Calculated properties

Q: What does r2SCAN+rVV10 give for the reaction Mo(CO)6 → Mo(CO)5* + CO* on pristine NiAl(110) (0.92 nm² periodic slab model)?
A: The Bader charge of the reacting Ni atom at the transition state is -1.26 e, the Bader charge of the reacting Mo atom at the transition state is 1.31 e and the Bader charge of the reacting C atom at the transition state is 0.54 e.

Q: What does DLPNO-CCSD(T)/CBS//B3LYP-D4 plus ωB97M-V/SMD solvation give for the Si(OH)3-NH2 + H3O⁺ acid hydrolysis reaction in water (Si–N cleavage, silicon nitride cluster model) (1 further explicit water, etchant at 1 mol/L, associative path) (remark: this method missed its lab check; the change with temperature is unreliable; with so few waters the separated reactants lie too high, so the etchant seems too reactive; ωB97M-V's Si-N barriers are far below those from measured etch rates)?
A: The log10 of the Eyring rate per bond in s⁻¹ (80 °C, 1 mol/L of etchant) is 7.2 and the log10 of the Eyring rate per bond in s⁻¹ (160 °C, 1 mol/L of etchant) is 8.4.

Task: estimate the RPBE + harmonic transition-state theory on rescaled r2SCAN geometries and vibrations result for H_i diffusion in Nb (Im-3m, cubic) (H2 pressure of 1 bar, dilute-solution approximation, neglecting tunneling and compound formation) (remark: the same calculation in r2SCAN missed its lab check on activation energies; rough, as the barrier is comparable to kT; beyond the dilute limit, so only a formal value).
Answer: log10 of the permeability in atoms/(m s) (100 °C) 20.5, log10 of the permeability in atoms/(m s) (400 °C) 19.9 and log10 of the permeability in atoms/(m s) (800 °C) 19.6

Task: estimate the r2SCAN with HSE06 band edges result for K on Zr's site in ZrO2 (P42/nmc) (with the pure elements as reservoirs) (remark: not checked against measurements).
Answer: formation energy with Fermi level in mid gap 8.15 eV and most stable charge with Fermi level in mid gap -3 e

Task: estimate the r2SCAN with half a core hole result for an O atom (neighbours Ga at 2.03 Å (which has 5 O), In at 2.04 Å (4 O), In at 2.22 Å (6 O); 2.34 Å from the defect) at an O vacancy (charge +2; the missing O was bonded to 2 In and 1 Ga; nearest metals In at 2.3 Å, In at 2.5 Å, Ga at 3.0 Å, In at 3.2 Å and Ga at 3.4 Å) in InGaZnO4 (amorphous) (broadening of 1 eV, energy axis shifted so the ZnO peak matches experiment) (remark: such values missed their lab check; a learned potential made the glass).
Answer: onset of the O K-edge absorption (where the cross-section reaches 0.25 Mb) 530.83 eV, centroid of the O K-edge absorption (over 528 to 548 eV) 538.33 eV, peak energy of the O K-edge absorption (1st of 4 peaks) 532.5 eV, peak energy of the O K-edge absorption (2nd of 4 peaks) 534.0 eV, peak energy of the O K-edge absorption (3rd of 4 peaks) 538.7 eV and peak energy of the O K-edge absorption (4th of 4 peaks) 542.8 eV

Task: estimate the harmonic transition-state theory on r2SCAN+rVV10//rev-vdW-DF2 result for the reaction CH4* → CH3* + H* on Co/Si-terminated CoSi2(110) (remark: the same calculation in rev-vdW-DF2 missed its lab check on barriers).
Answer: log10 of the forward rate constant in s⁻¹ (200 °C) 1.2, log10 of the forward rate constant in s⁻¹ (300 °C) 2.7, log10 of the forward rate constant in s⁻¹ (400 °C) 3.8, log10 of the backward rate constant in s⁻¹ (300 °C, per site at unit coverages) 4.2 and log10 of the reaction probability per collision from the gas (300 °C) -8.2

Q: What does rev-vdW-DF2 give for an ordered monolayer of the sulfonic acid C8H18O3S (R-SO3H → RSO3* + ½ H2, R = octyl) on Co(0001) (clean surface) (3.17 × 10¹⁴ molecules/cm², 1 per cell) (remark: this kind of calculation missed its lab check)?
A: The monolayer thickness (from the uncoated surface's top atom to the molecules', not counting H) is 8.9 Å.

Task: estimate the scalar-relativistic r2SCAN result for an isolated pair of neutral He and Mo atoms (lowest electronic state found, head-on collision, by centre-of-mass energy) (remark: not checked against measurements).
Answer: distance of closest approach (at 1 eV) 1.831 Å, distance of closest approach (at 3 eV) 1.499 Å, distance of closest approach (at 10 eV) 1.170 Å, distance of closest approach (at 30 eV) 0.904 Å, distance of closest approach (at 100 eV) 0.639 Å and distance of closest approach (at 300 eV) 0.4435 Å

Task: estimate the LAK on r2SCAN geometries result for a Ga atom (bonded to 5 O; 3.73 Å from the defect) at an O vacancy holding one H (charge +1; as H on metal; the missing O was bonded to 2 In, 1 Ga and 1 Zn; nearest metals In at 2.1 Å, In at 2.2 Å, Ga at 2.2 Å, Zn at 2.6 Å and Zn at 3.6 Å) in amorphous In-Ga-Zn oxide (In:Ga:Zn = 1:3:2) (remark: such values missed their lab check; a learned potential made the glass).
Answer: quadrupole coupling C_Q of ⁷¹Ga 16.9 MHz

Task: estimate the r2SCAN-D4/SMD//B3LYP-D4 result for the aqueous oxidation of the Si-Si bond of Si(OH)-Si at a corner of a ten-atom cage cut from silicon and capped with H, as on a (111) face (a cluster model of silicon) by peracetic acid (3 extra explicit H2O, [etchant] = 1 M, multistep oxidation pathway) (remark: this method missed its lab check).
Answer: Gibbs energy barrier at 25 °C (largest rise from the reactants or any minimum reached first) 65.6 kJ/mol and log10 of the Eyring rate per bond in s⁻¹ (25 °C, 1 mol/L of etchant) 1.3

Q: What does transition-state theory on HSE06-D3(BJ)//r2SCAN+rVV10 with a ωB97M-V cluster correction give for the reaction BCl3 → BCl2* + Cl* (dissociative adsorption) on fully dehydroxylated α-quartz SiO2(0001) surface terminated by siloxane bridges (computational cell spanning 1.44 nm^2) (remark: r2SCAN+rVV10 missed its lab check on barriers; may be largely strain)?
A: The log10 of the rate of crossing the barrier in s⁻¹ (from the gas at 1 Torr, per free site, 100 °C) is -40.8, the log10 of the rate of crossing the barrier in s⁻¹ (from the gas at 1 Torr, per free site, 200 °C) is -32.0, the log10 of the rate of crossing the barrier in s⁻¹ (from the gas at 1 Torr, per free site, 300 °C) is -26.2, the log10 of the rate of crossing the barrier in s⁻¹ (from the gas at 1 Torr, per free site, 400 °C) is -22.1, the log10 of the rate constant of crossing the barrier in s⁻¹ (from the adsorbed state, 100 °C) is -35.0 and the log10 of the rate constant of crossing the barrier in s⁻¹ (from the adsorbed state, 200 °C) is -25.2.

Task: estimate the RPBE result for N_2O≡Si dangling bond near the Si(001)/Si2N2O interface (3.4 Å into the amorphous Si2N2O from interface 2, total charge 0, reaction: Si-H → bare Si + H on a nearby anion) (remark: one path at one site in one model; a route with other bond changes is lower; not checked against measurements).
Answer: forward barrier 2.57 eV and reverse barrier 0.36 eV

Task: estimate the LAK on r2SCAN geometries result for an O atom (bonded to 2 In and 1 Ga; 2.36 Å from the defect) at an O vacancy holding one H (charge +1; as H on metal; the missing O was bonded to 2 In, 1 Ga and 1 Zn; nearest metals In at 2.1 Å, Zn at 2.2 Å, In at 2.2 Å, Ga at 2.4 Å and In at 3.6 Å) in amorphous In-Ga-Zn-O (In:Ga:Zn = 10:1:1) (remark: such values missed their lab check; a learned potential made the glass).
Answer: quadrupole coupling C_Q of ¹⁷O 4.03 MHz

Task: estimate the r²SCAN result for wurtzite Al0.75Sc0.25N with 4.17% La on the cation sublattice (stress-free, one Al34Sc12La2N48 SQS, homogeneous ferroelectric reversal along the path through the layered-hexagonal nonpolar reference) (remark: the same calculation in r2SCAN+rVV10 missed its lab check; real films switch at far lower fields).
Answer: intrinsic coercive field from the path's steepest slope (forward) 22.0 MV/cm and intrinsic coercive field from the path's steepest slope (backward) 21.6 MV/cm

Task: estimate the HSE06 ΔSCF result for a Ga atom (bonded to 1 H at 1.82 Å and 4 N at 1.97 to 2.02 Å; bonded to the added H; 5.8 Å into the GaN from the interface at the Ga face (0001) of GaN) at interstitial H (charge -1; 5.2 Å into the GaN from the interface at the Ga face (0001) of GaN) in a stack of SiO2/GaN stack with interfaces on the polar GaN faces (remark: atoms' shifts narrowly missed their lab check; one small model of the interface).
Answer: core-level Ga 2p binding-energy shift (relative to the same atom without the defect) -0.70 eV

Q: What does r2SCAN+rVV10//rev-vdW-DF2 give for the dissociation of adsorbed CH3Cl into adsorbed CH3 and Cl on Ir(111) (remark: not checked against measurements)?
A: The reaction energy (each species adsorbed separately) is -1.14 eV.

Task: estimate the LAK + Boltzmann transport with a constant mean free path result for NaTl-type LiCd (Fd-3m) (r2SCAN structure) (remark: not checked against measurements).
Answer: transverse orbital magnetoresistance Δρ/ρ (averaged over three axes, with field times mean free path at 100 T nm) 0.56 %, transverse orbital magnetoresistance Δρ/ρ (averaged over three axes, with field times mean free path at 1000 T nm) 20 %, longitudinal orbital magnetoresistance Δρ/ρ (averaged over three axes, with field times mean free path at 100 T nm) 0.32 % and longitudinal orbital magnetoresistance Δρ/ρ (averaged over three axes, with field times mean free path at 1000 T nm) 10 %

Task: estimate the r²SCAN result for an interstitial carbon atom in β-Si3N4 (charge -2, on the N site with 3 Si at 1.73 to 1.74 Å, atom: Si with 3 N at 1.72 to 1.74 Å and 1 C at 1.80 Å, 1.8 Å from the defect).
Answer: Bader charge of Si (ground state) 3.01 e and change in the Bader charge of Si (from the perfect crystal) -0.07 e

Q: What does PBEsol ΔSCF on HSE06 geometries give for an O atom (bonded to 3 Si at 1.74 to 1.83 Å; 1.8 Å from the defect's centre; 6.1 Å into the amorphous SiO2 from the interface) at a Si dangling bond (backed by three O) (charge +1; 4.3 Å into the amorphous SiO2 from the interface) in a stack of SiO2 on Si(001) (model 4) (remark: atoms' shifts narrowly missed their lab check; one small model of the interface; a final state kept from drawing electrons into an empty level)?
A: The core-level O 1s binding-energy shift (relative to the same atom without the defect) is 2.78 eV, the initial-state part of the O 1s shift (relative to the same atom without the defect) is 3.18 eV and the final-state (screening) part of the O 1s shift (relative to the same atom without the defect) is -0.40 eV.

Q: What does PBEsol on HSE06 geometries give for an interstitial copper atom in monoclinic HfO2 (charge 0, spin 1/2, about C1 symmetry, nucleus: Hf with 7 O at 2.05 to 2.24 Å, 4.83 Å from the atom with the most spin) (remark: hardly checked against measurements for such a metal; this charge is never the stable one; the orbital term is left out, and may be large; the isotropic part lacks core polarization)?
A: The isotropic ¹⁷⁷Hf hyperfine coupling a is 23.6 MHz and the axial ¹⁷⁷Hf hyperfine coupling b (A∥ = a + 2b) is -0.73 MHz.

Q: What does RPBE on rescaled rev-vdW-DF2 geometries give for Ru substituting for one Mo atom in the first layer of the Mo(111) surface (remark: the same calculation in rev-vdW-DF2 missed its lab check on pure metals)?
A: The substitution energy (Ru taken from solid Ru, Mo returned to solid Mo) is -0.24 eV and the segregation energy (from the like site 5.2 Å deep, negative if this site is favored) is -0.79 eV.

Q: What does unimolecular rate theory on CCSD(T)//PBE0-D3(BJ) give for gaseous vtms (10 Pa in 100 Pa of N2, vtms: vinyltrimethylsilane, SiC5H12) (remark: the same calculation in ωB97M-V missed its lab check on main-group rates; faster routes may be missing)?
A: The log10 of an upper bound on the total one-step unimolecular decomposition rate in s⁻¹ (100 °C) is -33.8, the log10 of an upper bound on the total one-step unimolecular decomposition rate in s⁻¹ (200 °C) is -22.7, the log10 of an upper bound on the total one-step unimolecular decomposition rate in s⁻¹ (300 °C) is -15.4, the log10 of an upper bound on the total one-step unimolecular decomposition rate in s⁻¹ (400 °C) is -10.4 and the temperature at which an upper bound on the total one-step unimolecular decomposition rate reaches 0.01 s⁻¹ is 675 °C.

Q: What does HISS give for N_O in amorphous In-Ga-Zn-O (In:Ga:Zn = 2:2:1) (O site, original bond lengths 1.79 Å (Ga), 2.10 Å (In), 2.12 Å (In)) (remark: a learned potential made the glass; not checked against measurements, and a related check on crystals missed; one site in one model)?
A: The transition level below conduction band (+1/-1) is 1.59 eV and the transition level above valence band (+1/-1) is 2.06 eV.

Q: What does LAK on r2SCAN geometries give for an O atom (bonded to 4 In; 2.98 Å from the defect) at an O vacancy (charge 0; the missing O was bonded to 3 In; nearest metals In at 1.9 Å, In at 1.9 Å, In at 2.0 Å, Ga at 3.5 Å and In at 3.8 Å) in amorphous In-Ga-Zn-O (In:Ga:Zn = 3:1:1) (remark: such values missed their lab check; a learned potential made the glass)?
A: The quadrupole coupling C_Q of ¹⁷O is 0.87 MHz.